First-principles data

crystal, space group, functional, result
SrNiIrP2, I-4m2, r²SCAN, worst-axis ρ_0λ 23.1 ×10⁻¹⁶ Ω m²
orthorhombic V3Ga2Al, Cmmm, r²SCAN, worst-axis ρ_0λ 16.8 ×10⁻¹⁶ Ω m²
rhombohedral La4Ir2Ag, R-3m, r²SCAN+rVV10, worst-axis ρ_0λ 24.3 ×10⁻¹⁶ Ω m²
tetragonal La2CrRh3As4, P-4m2, r²SCAN, worst-axis ρ_0λ 56.2 ×10⁻¹⁶ Ω m²; degree of transport spin polarisation -15 %
tetragonal Ti3Nb, I4/mmm, r²SCAN, worst-axis ρ_0λ 10.5 ×10⁻¹⁶ Ω m²; degree of transport spin polarisation 22 %
LaY2As2, P4/mbm, r²SCAN+rVV10, worst-axis ρ_0λ 116 ×10⁻¹⁶ Ω m²
CaPd6Au2, P42/mnm, r²SCAN, worst-axis ρ_0λ 15.0 ×10⁻¹⁶ Ω m²
monoclinic Ba7Au5, C2/m, r²SCAN, worst-axis ρ_0λ 54.7 ×10⁻¹⁶ Ω m²
hexagonal Nb2Fe3Pt, P6_3/mmc, r²SCAN, worst-axis ρ_0λ 26.7 ×10⁻¹⁶ Ω m²
orthorhombic Y3Pd5Si, Imma, r²SCAN, worst-axis ρ_0λ 38.9 ×10⁻¹⁶ Ω m²
tetragonal La4CoRu3Si4, P-4m2, r²SCAN, worst-axis ρ_0λ 25.3 ×10⁻¹⁶ Ω m²
tetragonal Sr2Pt4Sn3Bi, P-4m2, r²SCAN, worst-axis ρ_0λ 64.3 ×10⁻¹⁶ Ω m²
trigonal Mg2IrGa6, P-3m1, r²SCAN, worst-axis ρ_0λ 19.2 ×10⁻¹⁶ Ω m²
Cu3PdO6, P2/m, r²SCAN, worst-axis ρ_0λ 72.5 ×10⁻¹⁶ Ω m²; degree of transport spin polarisation 2 %
monoclinic Zr2V4Zn3C3, C2/c, r²SCAN, worst-axis ρ_0λ 36.5 ×10⁻¹⁶ Ω m²; degree of transport spin polarisation -3 %
orthorhombic Ti3TaZn2, Pmmm, r²SCAN, worst-axis ρ_0λ 37.2 ×10⁻¹⁶ Ω m²